According to harmonic transition-state theory on RPBE//rev-vdW-DF2, MoOF4(a) → MoOF3(a) + F(a) on the Mo(110) surface with a preadsorbed hydrogen density of 10.7 atoms/nm² (1.12 nm² surface supercell) (remark: the saddle is mainly another motion than the bond's breaking; may be too fast, as any rise to the separated fragments isn't counted) has a log10 k_fwd (s⁻¹) at 200 °C of 10.2, a log10 k_fwd (s⁻¹) at 300 °C of 10.7, a log10 k_fwd (s⁻¹) at 400 °C of 11.1 and a log10(sr) at 300 °C, with sr the reactive sticking coefficient without blocking by the layer of 0.0.

According to harmonic transition-state theory on r2SCAN+rVV10//rev-vdW-DF2, the reaction Al(CH3CH(CH2)CH3)2* + RuCl2(CO)3* → Al(CH3CH(CH2)CH3)2Cl* + RuCl(CO)3* on Al/Ru-terminated RuAl(110) (remark: the same calculation in rev-vdW-DF2 missed its lab check on barriers; the saddle has no imaginary mode on a rigid slab; the slab's lower magnetic state isn't used) has a log10 of the forward rate coefficient in s⁻¹ per surface site at 200 °C, for unit coverages of the reactants of 10.2, a log10 of the forward rate coefficient in s⁻¹ per surface site at 300 °C, for unit coverages of the reactants of 10.6, a log10 of the forward rate coefficient in s⁻¹ per surface site at 400 °C, for unit coverages of the reactants of 10.8 and a lg(k_rev/s⁻¹) at 300 °C, site-normalised, unit coverages of 3.1.

According to harmonic transition-state theory on r2SCAN+rVV10//rev-vdW-DF2, the reaction Al(acac)(CH3)* → Al(acac)* + CH3* on Al/Cu-terminated η2-CuAl(001) (axes b < c < a) (acac: acetylacetonate) (remark: the same calculation in rev-vdW-DF2 missed its lab check on barriers; the barrier may be too low, as DFT didn't follow the whole path; a much lower path may exist) has a log10 k_fwd (s⁻¹) at 200 °C of -5.9, a log10 k_fwd (s⁻¹) at 300 °C of -2.5, a log10 k_fwd (s⁻¹) at 400 °C of -0.1 and a lg(k_rev/s⁻¹) at 300 °C, site-normalised, unit coverages of 4.5.

At the harmonic transition-state theory on rev-vdW-DF2 level, loss of NH3 from Hf(N(CH3)2)2(NH3)* to give Hf(N(CH3)2)2* + NH3* on Hf/N-terminated HfN(100) (remark: this method missed its lab check on barriers; only an estimate, as no saddle converged) shows a log10 k_fwd (s⁻¹) at 200 °C of 3.8, a log10 k_fwd (s⁻¹) at 300 °C of 5.4, a log10 k_fwd (s⁻¹) at 400 °C of 6.6 and a lg(k_rev/s⁻¹) at 300 °C, site-normalised, unit coverages of 4.8.

At the harmonic transition-state theory on rev-vdW-DF2 level, the reaction Si2H6* → SiH3SiH2* + H* on Si-terminated tetragonal WSi2(112) precovered with 16.9 F per nm² (1.24 nm² cell) (remark: this method missed its lab check on clean surfaces' barriers; the surface itself rearranges; the layer rearranges into a lower form than its reference; the layer has a lower arrangement that the search missed; counts from the reactant's rearranged layer; the top may be too high, as its layer is in a higher form than the reactant's; may include a further rebuilding of the surface) shows a log10 k_fwd (s⁻¹) at 200 °C of -5.0, a log10 k_fwd (s⁻¹) at 300 °C of -2.1, a log10 k_fwd (s⁻¹) at 400 °C of 0.0 and a lg(k_rev/s⁻¹) at 300 °C, site-normalised, unit coverages of 3.1.

At the harmonic transition-state theory on r2SCAN+rVV10//rev-vdW-DF2 level, Ir(hfac)(CO)2(ads) → Ir(hfac)(CO)(ads) + CO(ads) on Ir(211) bearing 2.2 B atoms per square nanometre (1.82 nm² cell, hfac: hexafluoroacetylacetonate) (remark: the same calculation in rev-vdW-DF2 missed its lab check on clean surfaces' barriers; may be too fast, as any rise to the separated fragments isn't counted) shows a log10 k_fwd (s⁻¹) at 200 °C of 11.5, a log10 k_fwd (s⁻¹) at 300 °C of 11.7, a log10 k_fwd (s⁻¹) at 400 °C of 11.9 and a log10 of the reaction probability per incident gas molecule at 300 °C of 0.0.

At the harmonic transition-state theory on optB88-vdW//rev-vdW-DF2 level, the reaction Rh(cod)(Cp)* → Rh(Cp)* + cod* on Rh(211) precovered with 11.2 H per nm² (1.78 nm² cell, cod: 1,5-cyclooctadiene) (remark: the same calculation in rev-vdW-DF2 missed its lab check on clean surfaces' barriers; an adsorbate's ring lies on the surface, and has nearly left its metal; DFT didn't follow the whole path; may be too fast, as any rise to the separated fragments isn't counted) shows a log10 k_fwd (s⁻¹) at 200 °C of -6.1, a log10 k_fwd (s⁻¹) at 300 °C of -2.7 and a log10 k_fwd (s⁻¹) at 400 °C of -0.3.

At the harmonic transition-state theory on RPBE//rev-vdW-DF2 level, the reaction Ni(cyclo[C(CHCH3)CHCHCHCH])(EtCp)* → Ni(EtCp)* + cyclo[C(CHCH3)CHCHCHCH]* on Al-terminated NiAl(100) (remark: a bond is so stretched that an adsorbate may be little more than its pieces) shows a log10 k_fwd (s⁻¹) at 200 °C of 4.9, a log10 k_fwd (s⁻¹) at 300 °C of 6.2 and a log10 k_fwd (s⁻¹) at 400 °C of 7.0.

At the harmonic transition-state theory on r2SCAN+rVV10//rev-vdW-DF2 level, MoOCl4* + SiI3* -> MoOCl3* + SiClI3* on Si-terminated Mo5Si3 (110) (remark: the same calculation in rev-vdW-DF2 missed its lab check on barriers; a much lower path may exist; the path's real top is probably higher; only an estimate, as no saddle converged) shows a log10 of the forward rate coefficient in s⁻¹ per surface site at 200 °C, for unit coverages of the reactants of -13.5, a log10 of the forward rate coefficient in s⁻¹ per surface site at 300 °C, for unit coverages of the reactants of -8.7 and a log10 of the forward rate coefficient in s⁻¹ per surface site at 400 °C, for unit coverages of the reactants of -5.3.

According to harmonic transition-state theory on optB88-vdW//rev-vdW-DF2, the reaction AlH2(iPr-amd)* → AlH(iPr-amd)* + H* on Co(0001) (iPr-amd: N,N'-diisopropylacetamidinate) (remark: the same calculation in rev-vdW-DF2 missed its lab check on barriers) has a log10 k_fwd (s⁻¹) at 200 °C of 11.7, a log10 k_fwd (s⁻¹) at 300 °C of 11.8, a log10 k_fwd (s⁻¹) at 400 °C of 11.9 and a lg(k_rev/s⁻¹) at 300 °C, site-normalised, unit coverages of 13.1.

According to harmonic transition-state theory on r2SCAN+rVV10//rev-vdW-DF2, the reaction Ni(dmap)2* → Ni(CH3N(CH3)CH2C(CH3)O)(dmap)* + H* on Al-terminated Ni2Al3(10-11) (dmap: 1-dimethylamino-2-propoxide) (remark: the same calculation in rev-vdW-DF2 missed its lab check on barriers) has a log10 k_fwd (s⁻¹) at 200 °C of 0.6, a log10 k_fwd (s⁻¹) at 300 °C of 2.9, a log10 k_fwd (s⁻¹) at 400 °C of 4.6 and a log10 of the reaction probability per incident gas molecule at 300 °C of 0.0.

At the harmonic transition-state theory on optB88-vdW//rev-vdW-DF2 level, Cl abstraction by adsorbed Al(CH3CH(CH2)CH3)3 from CuCl* to form Al(CH3CH(CH2)CH3)3Cl* and Cu* over θ phase CuAl2(101) terminated by Al and Cu (remark: the same calculation in rev-vdW-DF2 missed its lab check on barriers; only an estimate, as no saddle converged) shows a log10 of the forward rate coefficient in s⁻¹ per surface site at 200 °C, for unit coverages of the reactants of 7.0, a log10 of the forward rate coefficient in s⁻¹ per surface site at 300 °C, for unit coverages of the reactants of 7.9, a log10 of the forward rate coefficient in s⁻¹ per surface site at 400 °C, for unit coverages of the reactants of 8.5 and a lg(k_rev/s⁻¹) at 300 °C, site-normalised, unit coverages of 8.4.

According to harmonic transition-state theory on RPBE//rev-vdW-DF2, the reaction Ru(acac)2(CO)2* → Ru(acac)2(CO)* + CO* on Ru(10-15) precovered with 4.1 CH3 per nm² (1.69 nm² cell, acac: acetylacetonate) (remark: may be too fast, as any rise to the separated fragments isn't counted; the reactant is unbound in this method, so this means little) has a log10 k_fwd (s⁻¹) at 200 °C of 12.4, a log10 k_fwd (s⁻¹) at 300 °C of 12.5 and a log10 k_fwd (s⁻¹) at 400 °C of 12.6.

According to harmonic transition-state theory on rev-vdW-DF2, SiH3CH3(ads) → CH3(ads) + SiH3(ads) on mixed-terminated (Co/Si) CoSi2(110) (remark: this method missed its lab check on barriers; it probably has a faster way to split; only an estimate, as no saddle converged) has a log10 k_fwd (s⁻¹) at 200 °C of 4.2, a log10 k_fwd (s⁻¹) at 300 °C of 5.4, a log10 k_fwd (s⁻¹) at 400 °C of 6.1, a lg(k_rev/s⁻¹) at 300 °C, site-normalised, unit coverages of 0.5 and a log10 of the reaction probability per incident gas molecule at 300 °C of -6.8.

At the harmonic transition-state theory on optB88-vdW//rev-vdW-DF2 level, WI2* dissociation to WI* + I* at the (110) surface of tungsten (remark: the same calculation in rev-vdW-DF2 missed its lab check on barriers; a bond is so stretched that an adsorbate may be little more than its pieces; the barrier may be too low, as DFT didn't follow the whole path) shows a log10 k_fwd (s⁻¹) at 200 °C of 11.1, a log10 k_fwd (s⁻¹) at 300 °C of 11.3 and a log10 k_fwd (s⁻¹) at 400 °C of 11.4.

According to harmonic transition-state theory on RPBE//rev-vdW-DF2, the reaction Ni(iPr-amd)2* → Ni(iPr-amd)* + iPr-amd* on Ni/Si-terminated NiSi(111) precovered with 3.9 CH3 per nm² (1.54 nm² cell, iPr-amd: N,N'-diisopropylacetamidinate) (remark: an adsorbed state may be short-lived; the surface itself rearranges; the layer rearranges into a higher form than its reference, and a lower one may exist; a lower path may have been missed; may be too fast, as any rise to the separated fragments isn't counted; the reactant is unbound in this method, so this means little) has a log10 k_fwd (s⁻¹) at 200 °C of -18.9, a log10 k_fwd (s⁻¹) at 300 °C of -14.2 and a log10 k_fwd (s⁻¹) at 400 °C of -11.0.